## BaLa2MgO5 [Immm]
HSE06 results
high-frequency dielectric constant ε_∞: 3.97
refraction index: 1.99
optical birefringence: 0.004
normal-incidence reflectivity from ε_∞: 0.110
electronic part of the polarisability (α_el): 16.6 Å³ per formula unit

## MgNaO6WY [P2_1]
r²SCAN results
static dielectric constant ε_0: 15.8

## YCuTe2 [P3m1]
r2SCAN+rVV10 results
average on-site harmonic force constant for yttrium: 100 N/m
average on-site harmonic force constant for copper: 60 N/m
average on-site harmonic force constant for tellurium: 109 N/m

## SiP2O7 (silicon pyrophosphate) [P2_1/c], n-type conduction
HSE06 + spin-orbit coupling results
maximum PF/τ at 300 K: 2.9 ×10¹⁰ W/(m K² s)
maximum PF/τ at 600 K: 8.1 ×10¹⁰ W/(m K² s)
maximum PF/τ at 900 K: 15 ×10¹⁰ W/(m K² s)

## BaEu2O5Pd [P4/mbm], temperature: 300 K
r²SCAN results
frequency below which phonons contribute 50% of κ_L: 57 1/cm
frequency below which phonons contribute 90% of κ_L: 249 1/cm

## monoclinic cesium bisulfate, n-type conduction
r2SCAN + spin-orbit coupling results
S (600 K, doping 1e+18 cm⁻³): -494 uV/K
S (600 K, doping 1e+19 cm⁻³): -298 uV/K
S (600 K, doping 1e+20 cm⁻³): -124 uV/K

## MgNd2O6Ru [P2_1/c]
r²SCAN results
remark: 4f levels left out
theoretical band gap E_g: 0.44 eV

## Ba4HfO12Ru3 [R-3m]
r²SCAN results
ΔH_f: -2.46 eV atom⁻¹

## In4S3 [Pnnm]
r2SCAN + spin-orbit coupling results
remark: The undoped crystal's own electrons and holes change the coefficient by 10 μV/K or more up to 10¹⁸ per cm³ at 900 K, and the second set's often at heavier doping and lower temperature too. Those values hang on the gap, and on giving electrons and holes the same relaxation time. r2SCAN usually makes a gap too narrow. HSE06 gives these bands a gap of 1.03 eV
intrinsic carrier density at 600 K: 1.1e+16 per cm³
intrinsic carrier density at 900 K: 3e+17 per cm³

## KCdAs [P4/nmm]
r2SCAN and r2SCAN+rVV10 results
static dielectric constant ε_0: 15.6

## La6O12W [R-3]
r²SCAN results
u_rms,∥c(La, 298 K): 0.071 Å
square root of the mean-square displacement (MSD) of La along an axis normal to c at 298 K: 0.073 Å
u_rms,∥c(W, 298 K): 0.061 Å
square root of the mean-square displacement (MSD) of W along an axis normal to c at 298 K: 0.061 Å
u_rms,∥c(O, 298 K): 0.087 Å
square root of the mean-square displacement (MSD) of O along an axis normal to c at 298 K: 0.089 Å

## Ca2NCl (calcium nitride chloride) [R-3m], temperature: 600 K
r²SCAN results
median v_g of heat-carrying phonons along the κ_max direction: 2.4 km/s
median relaxation time τ of the heat carriers in the direction of maximum thermal conductivity: 1.7 ps

## AlAsCa2FeO3 [P4/nmm]
r²SCAN results
closest Al–O contact distance: 1.79 Å
closest Ca–O contact distance: 2.25 Å
closest Fe–As contact distance: 2.43 Å

## L12 TaIr3 [Pm-3m]
r²SCAN results
average Ta vibrational frequency ω_av: 139 1/cm
average Ir vibrational frequency ω_av: 149 1/cm

## InAlWO6 [P-31c]
r²SCAN results
vibrational Helmholtz energy A_vib at 50 K: 76 meV/atom
vibrational Helmholtz energy A_vib at 100 K: 75 meV/atom
vibrational Helmholtz energy A_vib at 200 K: 68 meV/atom
vibrational Helmholtz energy A_vib at 298 K: 54 meV/atom
vibrational Helmholtz energy A_vib at 600 K: -22 meV/atom
vibrational Helmholtz energy A_vib at 1000 K: -177 meV/atom

## N3WY [Ama2]
r²SCAN results
high-frequency dielectric constant ε_∞: 6.74
ionic contribution to the dielectric constant: 13.7
refraction index: 2.60
optical birefringence: 0.188
normal-incidence reflectivity from ε_∞: 0.197
electronic part of the polarisability (α_el): 11.6 Å³ per formula unit